First-principles data

Zr2PbO2 (I4/mmm) / optB88-vdW / DOS near E<sub>F</sub> (about ±0.4 eV): 0.479 states/eV per atom
Bi<sub>2</sub>Sn<sub>3</sub>Sb<sub>6</sub> (R3m, rhombohedral) / vdW-DF2 / DOS near E<sub>F</sub> (about ±0.4 eV): 0.455 states/eV per atom
pyrite-type ruthenia / r2SCAN meta-GGA / DOS near E<sub>F</sub> (about ±0.4 eV): 0.508 states/eV per atom / Hill-averaged shear modulus G<sub>H</sub>: 164.2 GPa / aggregate Young's modulus Y (VRH): 418.8 GPa / C<sub>11</sub>: 506.5 GPa / C<sub>12</sub>: 213.0 GPa / C<sub>44</sub>: 176.9 GPa; vs observed: C44 144 GPa (cubic Pa-3, Brillouin scattering)
CoTeO (P4/nmm) / OFR2 / DOS near E<sub>F</sub> (about ±0.4 eV): 0.738 states/eV per atom / spin polarisation in the vicinity of the Fermi level: -35.09 % / max. atomic spin moment m<sub>s</sub>: 2.018 μ_B
ordered Y<sub>3</sub>Al<sub>0.5</sub>Ga<sub>0.5</sub>Se<sub>2</sub> (C2/m, monoclinic), +1.5% biaxial strain parallel to (001), zero out-of-plane strain / HSE06 hybrid DFT / DOS near E<sub>F</sub> (about ±0.4 eV): 0.197 states/eV per atom / strain energy per atom: 5.416 meV atom⁻¹ / mean in-plane stress σ<sub>∥</sub> (positive = tensile): 2.266 GPa
ZrNbSe<sub>4</sub> (P2/m, monoclinic) / rVV10 / DOS near E<sub>F</sub> (about ±0.4 eV): 0.495 states/eV per atom
Pt<sub>6</sub>ZnGa (Cmmm, orthorhombic) / GGA-PBEsol / DOS near E<sub>F</sub> (about ±0.4 eV): 0.922 states/eV per atom / Hill-averaged shear modulus G<sub>H</sub>: 35.76 GPa / aggregate Young's modulus Y (VRH): 102.2 GPa / largest normal-mode wavenumber at the simulation cell's Brillouin-zone center: 197.9 cm-1 / ν<sub>VRH</sub>: 0.429 / longitudinal sound velocity v<sub>l</sub> (polycrystalline): 3.965 km s⁻¹
ordered Ba<sub>0.5</sub>Ca<sub>0.5</sub>N<sub>2</sub> (C2, monoclinic) / r2SCAN meta-GGA / DOS near E<sub>F</sub> (about ±0.4 eV): 0.469 states/eV per atom / largest normal-mode wavenumber at the simulation cell's Brillouin-zone center: 1609 cm-1
ordered Ba<sub>0.5</sub>Sr<sub>0.5</sub>InAl (P4mm, tetragonal) / rMS-RPBEl / DOS near E<sub>F</sub> (about ±0.4 eV): 0.322 states/eV per atom
BaPtSnGe<sub>2</sub> (Fmm2, orthorhombic) / LAK (remark: doubtful: the average over energy may be far from the value at the Fermi level itself, and can even change the other way) / DOS near E<sub>F</sub> (about ±0.4 eV): 0.330 states/eV per atom
Sc<sub>6</sub>Se<sub>3</sub>TeO<sub>2</sub> (C2/m, monoclinic) / GGA-PBEsol / DOS near E<sub>F</sub> (about ±0.4 eV): 0.544 states/eV per atom / Hill-averaged shear modulus G<sub>H</sub>: 50.89 GPa / aggregate Young's modulus Y (VRH): 130.2 GPa / largest normal-mode wavenumber at the simulation cell's Brillouin-zone center: 330.7 cm-1 / Sc<sub>2</sub>SeTe–Sc<sub>2</sub>SeO mixing energy (R-3m endmembers as reference): 166.9 meV atom⁻¹ / ν<sub>VRH</sub>: 0.279
PtTiNb<sub>2</sub>S<sub>8</sub> (P3m1, trigonal), +2.4% biaxial strain parallel to (0001), zero out-of-plane strain / HSE06+D3(BJ) / DOS near E<sub>F</sub> (about ±0.4 eV): 0.316 states/eV per atom / strain energy per atom: 14.23 meV atom⁻¹ / mean in-plane stress σ<sub>∥</sub> (positive = tensile): 4.987 GPa
ZrTa<sub>2</sub>Rh<sub>9</sub> (P-3m1, trigonal) / vdW-DF3-opt2 / DOS near E<sub>F</sub> (about ±0.4 eV): 0.698 states/eV per atom
ordered Cs<sub>2</sub>MgPbAs<sub>1.5</sub>P<sub>0.5</sub> (Fmm2, orthorhombic), keeping the Cs<sub>4</sub>Mg<sub>2</sub>Cd<sub>2</sub>As<sub>3</sub>P lattice / HSE06 hybrid DFT / DOS near E<sub>F</sub> (about ±0.4 eV): 0.141 states/eV per atom
FePt<sub>2</sub>Mn (C2/m, monoclinic) / HSE06 hybrid DFT (remark: doubtful: the cell isn't fully relaxed) / DOS near E<sub>F</sub> (about ±0.4 eV): 0.256 states/eV per atom / spin polarisation in the vicinity of the Fermi level: -22.95 % / max. atomic spin moment m<sub>s</sub>: 4.366 μ_B
Cr2MoRh9 (P-3m1) / PBEsol+SOC / DOS near E<sub>F</sub> (about ±0.4 eV): 0.976 states/eV per atom / max. atomic spin moment m<sub>s</sub>: 2.084 μ_B / maximum absolute site-resolved orbital moment m<sub>orb</sub>: 0.018 μ_B
Lu2InSn3O6 (C2/m), -3% biaxial strain in the (010) plane / r2SCAN+SOC / DOS near E<sub>F</sub> (about ±0.4 eV): 0.122 states/eV per atom / mean in-plane stress σ<sub>∥</sub> (positive = tensile): -7.287 GPa
SrZn<sub>2</sub>Bi<sub>2</sub> (C2/m, monoclinic) / GGA-PBEsol / DOS near E<sub>F</sub> (about ±0.4 eV): 0.104 states/eV per atom / largest normal-mode wavenumber at the simulation cell's Brillouin-zone center: 153.2 cm-1
ordered ZrTe<sub>0.75</sub>Se<sub>0.25</sub> (I4mm, tetragonal) / DFT-LDA / DOS near E<sub>F</sub> (about ±0.4 eV): 0.539 states/eV per atom / ZrTe–ZrSe mixing energy (P4/nmm endmembers as reference): 17.33 meV atom⁻¹
BaSr<sub>2</sub>Ca<sub>3</sub> (P4/mmm, tetragonal) / mBEEF / DOS near E<sub>F</sub> (about ±0.4 eV): 1.379 states/eV per atom
Co3Al (I4/mmm) / rev-vdW-DF2 / DOS near E<sub>F</sub> (about ±0.4 eV): 1.198 states/eV per atom / spin polarisation in the vicinity of the Fermi level: -63.46 % / max. atomic spin moment m<sub>s</sub>: 1.616 μ_B
Ba5CaSr3Mg3 (Cmm2) / GGA-PBEsol / DOS near E<sub>F</sub> (about ±0.4 eV): 1.242 states/eV per atom / Hill-averaged shear modulus G<sub>H</sub>: 8.35 GPa / aggregate Young's modulus Y (VRH): 20.78 GPa / largest normal-mode wavenumber at the simulation cell's Brillouin-zone center: 168.8 cm-1 / Ba<sub>2</sub>SrMg–Ca<sub>2</sub>SrMg mixing energy (P4/mmm endmembers as reference): 3.561 meV atom⁻¹ / ν<sub>VRH</sub>: 0.244
Pd<sub>3</sub>Co<sub>2</sub>CuIn<sub>6</sub> (R-3, rhombohedral) / DFT-LDA / DOS near E<sub>F</sub> (about ±0.4 eV): 0.611 states/eV per atom
Sc<sub>2</sub>ZrZnC (P4/mmm, tetragonal) / r2SCAN+SOC / DOS near E<sub>F</sub> (about ±0.4 eV): 0.687 states/eV per atom
MnMo<sub>2</sub>Al<sub>3</sub> (Cmmm, orthorhombic) / MS1 (remark: not the ground state) / DOS near E<sub>F</sub> (about ±0.4 eV): 0.631 states/eV per atom / max. atomic spin moment m<sub>s</sub>: 2.552 μ_B
SnPb<sub>3</sub>S<sub>8</sub> (P422, tetragonal) / SOGGA / DOS near E<sub>F</sub> (about ±0.4 eV): 0.058 states/eV per atom
MnCo<sub>2</sub>Ga<sub>3</sub> (P4/mmm, tetragonal) / rVV10 / DOS near E<sub>F</sub> (about ±0.4 eV): 0.516 states/eV per atom / spin polarisation in the vicinity of the Fermi level: -9.41 % / max. atomic spin moment m<sub>s</sub>: 2.244 μ_B
Ca<sub>4</sub>PdPtAu<sub>2</sub>P<sub>4</sub> (Imm2, orthorhombic) / rev-vdW-DF2 (remark: doubtful) / DOS near E<sub>F</sub> (about ±0.4 eV): 0.288 states/eV per atom
Ga3NSb2 (Pmm2), on the lattice of Ga3NAs2 / TASK / DOS near E<sub>F</sub> (about ±0.4 eV): 0.120 states/eV per atom
Zr<sub>8</sub>Fe<sub>3</sub>Ni (P422, tetragonal) / mBEEF / DOS near E<sub>F</sub> (about ±0.4 eV): 0.959 states/eV per atom
TaNiB<sub>4</sub> (Cmmm, orthorhombic) / WC / DOS near E<sub>F</sub> (about ±0.4 eV): 0.348 states/eV per atom
ordered MnFeHf<sub>0.5</sub>Zr<sub>0.5</sub>Si<sub>2</sub> (C222, orthorhombic) / HSE06 hybrid DFT / DOS near E<sub>F</sub> (about ±0.4 eV): 0.279 states/eV per atom / spin polarisation in the vicinity of the Fermi level: -15.98 % / max. atomic spin moment m<sub>s</sub>: 3.595 μ_B